Simulation summary

Q: What does r²SCAN give for tetragonal ZrNbC2 (P4/mmm)?
A: The plasma frequency is 5.95 eV, the rms Fermi velocity is 7.45 ×10⁵ m/s, the resistivity times mean free path is 10.5 ×10⁻¹⁶ Ω m², the lowest plasma frequency is 5.72 eV, the highest plasma frequency is 6.38 eV and the resistivity times mean free path along best axis is 9.37 ×10⁻¹⁶ Ω m².

Task: estimate the r²SCAN result for tetragonal GdIrBN (P4/nmm).
Answer: plasma frequency 2.61 eV, rms Fermi velocity 5.07 ×10⁵ m/s, resistivity times mean free path 38.7 ×10⁻¹⁶ Ω m², lowest plasma frequency 1.68 eV, highest plasma frequency 2.97 eV and resistivity times mean free path along best axis 29.9 ×10⁻¹⁶ Ω m²

Q: What does r²SCAN give for orthorhombic La2IrGe3 (Fmmm)?
A: The plasma frequency is 1.79 eV, the rms Fermi velocity is 2.96 ×10⁵ m/s, the resistivity times mean free path is 51.8 ×10⁻¹⁶ Ω m², the lowest plasma frequency is 1.74 eV, the highest plasma frequency is 1.88 eV and the resistivity times mean free path along best axis is 48.4 ×10⁻¹⁶ Ω m².

Q: What does r2SCAN+rVV10 give for orthorhombic Ba4BiBr3 (Cmmm)?
A: The plasma frequency is 3.07 eV, the rms Fermi velocity is 5.30 ×10⁵ m/s, the resistivity times mean free path is 29.1 ×10⁻¹⁶ Ω m², the lowest plasma frequency is 2.73 eV, the highest plasma frequency is 3.42 eV and the resistivity times mean free path along best axis is 23.8 ×10⁻¹⁶ Ω m².

Q: What does r²SCAN give for orthorhombic WPd6Cu5 (Cmmm)?
A: The plasma frequency is 3.59 eV, the rms Fermi velocity is 3.80 ×10⁵ m/s, the resistivity times mean free path is 16.8 ×10⁻¹⁶ Ω m², the lowest plasma frequency is 2.61 eV, the highest plasma frequency is 4.00 eV and the resistivity times mean free path along best axis is 12.6 ×10⁻¹⁶ Ω m².

Q: What does r²SCAN give for Sc5Sn2Bi2 (Cmce)?
A: The plasma frequency is 1.42 eV, the rms Fermi velocity is 1.81 ×10⁵ m/s, the resistivity times mean free path is 51.9 ×10⁻¹⁶ Ω m², the lowest plasma frequency is 0.96 eV, the highest plasma frequency is 1.62 eV and the resistivity times mean free path along best axis is 42.4 ×10⁻¹⁶ Ω m².

Q: What does r²SCAN give for orthorhombic Ce2GdPt3Pb3 (Amm2)?
A: The plasma frequency is 2.21 eV, the rms Fermi velocity is 3.43 ×10⁵ m/s, the resistivity times mean free path is 37.0 ×10⁻¹⁶ Ω m², the lowest plasma frequency is 1.68 eV, the highest plasma frequency is 2.94 eV and the resistivity times mean free path along best axis is 21.2 ×10⁻¹⁶ Ω m².

Q: What does r²SCAN give for orthorhombic Sr2IrB10 (Pbam)?
A: The plasma frequency is 2.72 eV, the rms Fermi velocity is 3.93 ×10⁵ m/s, the resistivity times mean free path is 29.0 ×10⁻¹⁶ Ω m², the lowest plasma frequency is 2.18 eV, the highest plasma frequency is 3.51 eV and the resistivity times mean free path along best axis is 18.2 ×10⁻¹⁶ Ω m².

Q: What does r²SCAN give for BaLaZn2Si2 (P-3m1)?
A: The plasma frequency is 2.44 eV, the rms Fermi velocity is 3.06 ×10⁵ m/s, the resistivity times mean free path is 27.6 ×10⁻¹⁶ Ω m², the lowest plasma frequency is 1.14 eV, the highest plasma frequency is 2.88 eV and the resistivity times mean free path along best axis is 20.7 ×10⁻¹⁶ Ω m².

Task: estimate the r²SCAN result for monoclinic V3As2 (C2/m).
Answer: plasma frequency 1.57 eV, rms Fermi velocity 1.77 ×10⁵ m/s, resistivity times mean free path 38.1 ×10⁻¹⁶ Ω m², lowest plasma frequency 1.25 eV, highest plasma frequency 1.78 eV and resistivity times mean free path along best axis 30.9 ×10⁻¹⁶ Ω m²

Q: What does r²SCAN give for rhombohedral Ta6Nb (R-3)?
A: The plasma frequency is 7.25 eV, the rms Fermi velocity is 5.41 ×10⁵ m/s, the resistivity times mean free path is 5.44 ×10⁻¹⁶ Ω m², the lowest plasma frequency is 7.19 eV, the highest plasma frequency is 7.28 eV and the resistivity times mean free path along best axis is 5.37 ×10⁻¹⁶ Ω m².

Task: estimate the r²SCAN result for tetragonal V4WCr5 (P4/mmm).
Answer: plasma frequency 4.94 eV, rms Fermi velocity 3.84 ×10⁵ m/s, resistivity times mean free path 8.72 ×10⁻¹⁶ Ω m², lowest plasma frequency 3.15 eV, highest plasma frequency 5.63 eV and resistivity times mean free path along best axis 6.62 ×10⁻¹⁶ Ω m²

Task: estimate the r²SCAN result for tetragonal La2Sc2As2O (I4/mmm).
Answer: plasma frequency 2.64 eV, rms Fermi velocity 2.91 ×10⁵ m/s, resistivity times mean free path 22.5 ×10⁻¹⁶ Ω m², lowest plasma frequency 1.94 eV, highest plasma frequency 2.94 eV and resistivity times mean free path along best axis 19.2 ×10⁻¹⁶ Ω m²

Q: What does r²SCAN give for monoclinic Hf4Ti2C3P3 (C2/c)?
A: The plasma frequency is 4.08 eV, the rms Fermi velocity is 4.41 ×10⁵ m/s, the resistivity times mean free path is 13.6 ×10⁻¹⁶ Ω m², the lowest plasma frequency is 2.06 eV, the highest plasma frequency is 4.80 eV and the resistivity times mean free path along best axis is 9.81 ×10⁻¹⁶ Ω m².

Task: estimate the r²SCAN result for trigonal CaScRuO6 (P-31c).
Answer: plasma frequency 0.53 eV, rms Fermi velocity 0.90 ×10⁵ m/s, resistivity times mean free path 168 ×10⁻¹⁶ Ω m², lowest plasma frequency 0.48 eV, highest plasma frequency 0.56 eV and resistivity times mean free path along best axis 156 ×10⁻¹⁶ Ω m²

Q: What does r²SCAN give for tetragonal Nb2WZn (P4/mmm)?
A: The plasma frequency is 3.69 eV, the rms Fermi velocity is 5.20 ×10⁵ m/s, the resistivity times mean free path is 19.8 ×10⁻¹⁶ Ω m², the lowest plasma frequency is 3.38 eV, the highest plasma frequency is 3.83 eV and the resistivity times mean free path along best axis is 18.4 ×10⁻¹⁶ Ω m².

Q: What does r²SCAN give for Sc5Rh4Pt (P4/mmm)?
A: The plasma frequency is 4.38 eV, the rms Fermi velocity is 5.59 ×10⁵ m/s, the resistivity times mean free path is 15.5 ×10⁻¹⁶ Ω m², the lowest plasma frequency is 3.90 eV, the highest plasma frequency is 4.61 eV and the resistivity times mean free path along best axis is 14.2 ×10⁻¹⁶ Ω m².

Task: estimate the r²SCAN result for tetragonal Mg2Pt9Bi (P4/mmm).
Answer: plasma frequency 3.74 eV, rms Fermi velocity 3.73 ×10⁵ m/s, resistivity times mean free path 14.5 ×10⁻¹⁶ Ω m², lowest plasma frequency 2.73 eV, highest plasma frequency 4.16 eV and resistivity times mean free path along best axis 11.7 ×10⁻¹⁶ Ω m²

Q: What does r²SCAN give for orthorhombic Pd5PtIn6 (Cmmm)?
A: The plasma frequency is 7.02 eV, the rms Fermi velocity is 10.4 ×10⁵ m/s, the resistivity times mean free path is 10.6 ×10⁻¹⁶ Ω m², the lowest plasma frequency is 6.77 eV, the highest plasma frequency is 7.34 eV and the resistivity times mean free path along best axis is 9.80 ×10⁻¹⁶ Ω m².

Task: estimate the r²SCAN result for tetragonal FeCo2Ni (I-4m2).
Answer: plasma frequency 6.70 eV, rms Fermi velocity 5.28 ×10⁵ m/s, resistivity times mean free path 7.36 ×10⁻¹⁶ Ω m², lowest plasma frequency 6.54 eV, highest plasma frequency 6.78 eV and resistivity times mean free path along best axis 6.81 ×10⁻¹⁶ Ω m²

Q: What does r2SCAN+rVV10 give for LaZnSb (P3m1)?
A: The plasma frequency is 0.70 eV, the rms Fermi velocity is 4.53 ×10⁵ m/s, the resistivity times mean free path is 513 ×10⁻¹⁶ Ω m², the lowest plasma frequency is 0.36 eV, the highest plasma frequency is 0.82 eV and the resistivity times mean free path along best axis is 390 ×10⁻¹⁶ Ω m².

Task: estimate the r²SCAN result for tetragonal CeAg2Ge2 (I4/mmm).
Answer: plasma frequency 3.79 eV, rms Fermi velocity 6.46 ×10⁵ m/s, resistivity times mean free path 23.5 ×10⁻¹⁶ Ω m², lowest plasma frequency 3.44 eV, highest plasma frequency 3.95 eV and resistivity times mean free path along best axis 22.8 ×10⁻¹⁶ Ω m²

Q: What does r²SCAN give for orthorhombic Ba3Ni2Sn7 (Cmmm)?
A: The plasma frequency is 3.69 eV, the rms Fermi velocity is 4.88 ×10⁵ m/s, the resistivity times mean free path is 18.7 ×10⁻¹⁶ Ω m², the lowest plasma frequency is 2.37 eV, the highest plasma frequency is 4.21 eV and the resistivity times mean free path along best axis is 14.5 ×10⁻¹⁶ Ω m².

Task: estimate the r2SCAN+rVV10 result for orthorhombic TbTe3 (Cmcm).
Answer: plasma frequency 6.01 eV, rms Fermi velocity 14.7 ×10⁵ m/s, resistivity times mean free path 20.6 ×10⁻¹⁶ Ω m², lowest plasma frequency 0.60 eV, highest plasma frequency 7.46 eV and resistivity times mean free path along best axis 13.4 ×10⁻¹⁶ Ω m²